We ran r²SCAN+rVV10 on a surface W atom (bonded to 10 W, and to O and C of the adsorbate; 0.1 Å above the adsorbate-free surface's top heavy atom; one of 3 alike) beside reacted tricarbonyl(1,3-cyclohexadiene)ruthenium (split into C8H8O2Ru (on W) and CO (on W)) on uncovered (110) face of tungsten (at a coverage of 0.88/nm²) (remark: other products may be lower) and found that its shortest W–W bond is 2.71 Å, its longest W–W bond is 3.21 Å, its W–O(ads) bond length is 2.05 Å and its W–C(ads) bond length is 2.32 Å.